Task: estimate the VASP (PBEsol, Makov-Payne) result for a monovacancy in HfO2 (polar phase, CN = 4 site, Δμ(O) = −4.15 eV) (remark: Fermi level 2 eV below the conduction edge).
Answer: formation energy 1.57 eV